First-principles data

MgTi2Rh3 (P4/mmm), neutral Rh vacancy (next to 4 Mg, 6 Rh and 4 Ti), 24-atom cell, from the pure elements
functional: PET-OMAD-S (machine-learned potential)
E_form: 2.2 eV

TaRb3S2Se2 (Fmm2), neutral Xe_i, 32-atom cell, from the pure elements
functional: PBEsol
E_form: 1.7 eV